Computed values

[r2SCAN] orthorhombic Mo2RuB2 [#58]: shear modulus = 167 GPa, Young's modulus = 426 GPa